Computed values

| compound | space group | case | theory | remark | result |
|---|---|---|---|---|---|
| diamond-cubic Ge | Fd-3m | N on Ge's site, at the measured lattice, charge 0, Td symmetry | r2SCAN | the cell may be too small; may depend on the cell's size and k-points | average distance between the defect N atom and 4 neighboring Ge atoms 2.139 Å; total spin magnetic moment 1 μ_B |
| subsurface interstitial O under the Ni-terminated δ-Ni2Si(100) surface | - | axes b < a < c, the most weakly bound atom of an adsorbed layer of 9.6 O atoms/nm² (5 per cell), with the others left on the surface, most stable site 2.15 to 4.3 Å deep | rev-vdW-DF2 | this method missed its lab check on pure metals; reference state: metastable, as a structure with another adatom moved lies lower | relative energy (on-surface oxygen taken as zero) 1.67 eV |
| an O vacancy near the interface of HfO2/SiO2 on Si(110) | - | 1.0 Å into the amorphous SiO2 from interface 2, the first interface of SiO2 with HfO2, at a site bonded to 2 Hf + 1 Si | HISS | one site in one model; one charge is only metastable; the same calculation in HSE06 missed its lab check | energy of the +1/0 charge transition level above the valence-band maximum of silicon -0.12 eV |
| bare monoclinic HfO2(-111) | - | ordered monolayer of the thiol C6HF5S (R-SH → RS* + H*, R = pentafluorophenyl, H* on a surface anion), 2.29 molecules per nm², 1 per cell | optB88-vdW on rev-vdW-DF2 geometries | not checked against measurements | reaction energy per molecule relative to the uncoated surface and gas-phase molecules (negative = favorable) -2.27 eV |
| InGaZnO<sub>4</sub> (IGZO) | P2/m | H–vacancy defect pair (H<sub>i</sub>–Va<sub>Ga</sub>), Ga and Zn ordered in rows, charge -1, spin 1/2, about C1 symmetry, nucleus: O with 1 Ga at 1.89 Å and 1 Zn at 2.00 Å, with the most spin | PBEsol on HSE06 geometries | this charge is never the stable one | isotropic part of the ¹⁷O hyperfine tensor -19.8 MHz; ¹⁷O anisotropic HFCC A<sub>aniso</sub> (A∥ = A<sub>iso</sub> + 2A_aniso) -70.9 MHz; ¹⁷O nuclear quadrupole coupling e²Qq/h -6.47 MHz; net unpaired spin inside the atomic Voronoi polyhedron 0.476 electrons |
| perovskite SrTiO<sub>3</sub> supercell of 4 formula units with 1 Ti replaced by Y and another 1 by Nb | - | most stable configuration found, fully relaxed, P1 symmetry, pseudocubic a ≤ b ≤ c, clamped single-domain values at 0 K | PBEsol | the same calculation in r2SCAN+rVV10 missed its lab check; the cell is polar, so this may be a frozen ferroelectric's response; omits the quantum motion that keeps real SrTiO3 non-polar | smallest principal static dielectric constant ε<sub>s</sub>,min 31.6; second-largest principal static dielectric constant 39.1; maximum principal static relative permittivity 50.8 |
| anatase (titania) | - | Ti-site Ta (Ta<sub>Ti</sub>) | r2SCAN with HSE06 band edges + a hydrogenic model with r2SCAN's band mass | spin-orbit coupling matters here, and is left out; less sure for a partly filled d or f shell; the host's gap is unsure; this method missed its lab check | (+1/0) CTL above the VBM 3.63 eV; (+1/0) CTL below the CBM 0.00 eV |
| ZrCuSi<sub>2</sub> | P4/nmm | at the r2SCAN equilibrium geometry | r2SCAN with spin–orbit coupling | - | ballistic-limit conductance per cross-sectional area, current crossing the (001) plane 0.370 ×10¹⁵ S/m²; ballistic-limit conductance per cross-sectional area, current crossing the (100) plane 0.540 ×10¹⁵ S/m²; ballistic-limit conductance per cross-sectional area, current crossing the (110) plane 0.496 ×10¹⁵ S/m²; ballistic-limit conductance per cross-sectional area, current crossing the (101) plane 0.531 ×10¹⁵ S/m²; ballistic-limit conductance per cross-sectional area, current crossing the (111) plane 0.497 ×10¹⁵ S/m² |
| ZrO<sub>2</sub> in the antipolar Pbca structure with a cation-site Ti doping level of 6.25% | - | Zr<sub>30</sub>Ti<sub>2</sub>O<sub>64</sub> SQS supercell, one configuration, matched to the polar phase's (111) plane at -3% biaxial strain, own lowest-energy orientation | r2SCAN+rVV10 | not checked against measurements | ΔE vs. polar Pca21 film -25.5 meV per formula unit |
| CuAl | C2/m | (110) surface, outer planes as cut: Al/Al/Al/Cu at depths of 0.0/0.5/0.9/1.4 Å, axes: 12.1 × 4.1 × 6.9 Å | r2SCAN+rVV10//rev-vdW-DF2 | not checked against measurements; the surface reconstructs far from this termination | surface energy (at mid-range chemical potentials) 1.64 J/m^2 |
| Y | P63/mmc | slip by 1/3[-12-10] on (10-10) | LDA on r2SCAN geometries | not checked against measurements | unstable SFE with out-of-plane relaxation only 171 mJ/m² |
| gas-phase dissociation Ti(MeCp)F3 → Ti(MeCp)F2 + F | - | - | r2SCAN-D4//ωB97X-D3(BJ) | not checked against measurements | 0 K bond dissociation energy 5.66 eV |
| gas-phase reaction TiI4 + SiH4 → TiHI3 + SiH3I | - | - | ωB97M-V//PBE0-D3(BJ) | not checked against measurements | reaction enthalpy at 298 K 83.8 kJ/mol; ΔG<sub>r</sub> at 298 K and 1 bar 71 kJ/mol; ΔG<sub>r</sub> at 500 K and 1 bar 61 kJ/mol; ΔG<sub>r</sub> at 700 K and 1 bar 50 kJ/mol |
| bare (0001)-oriented β-Si<sub>3</sub>N<sub>4</sub> surface | - | surface Si atom (bonded to 3 N, and to C of the adsorbate; 0.3 Å below the adsorbate-free surface's top heavy atom; one of 2 alike) beside intact adsorbed aniline, adsorbed at a surface density of 0.67 × 10¹⁴ per cm² | HSE06 ΔSCF on r2SCAN+rVV10 geometries | its lab check passed, but had no case like this; the surface is metastable, as it has a lower form | Si 2p3/2 XPS binding energy referred to the vacuum level of the surface before adsorption and calibrated to a single measured peak 106.94 eV; Si 2p3/2 core-level shift with respect to the substrate line 0.13 eV |
| ZrBe5 | P6/mmm | r2SCAN structure | r2SCAN with spin–orbit coupling | - | ballistic-limit conductance per cross-sectional area, current crossing the (0001) plane 0.362 ×10¹⁵ S/m²; ballistic-limit conductance per cross-sectional area, current crossing the (10-10) plane 0.385 ×10¹⁵ S/m²; ballistic-limit conductance per cross-sectional area, current crossing the (11-20) plane 0.383 ×10¹⁵ S/m²; ballistic-limit conductance per cross-sectional area, current crossing the (10-11) plane 0.384 ×10¹⁵ S/m² |
| RuH<sub>2</sub>(PF<sub>3</sub>)<sub>3</sub> on Ru(0001) | - | - | RPBE//rev-vdW-DF2 | the same calculation in rev-vdW-DF2 missed its lab check; some starts fell apart, so it may be short-lived | reaction energy to form it from solid ruthenium and gaseous HF, PH<sub>3</sub> and H<sub>2</sub> -5.47 eV |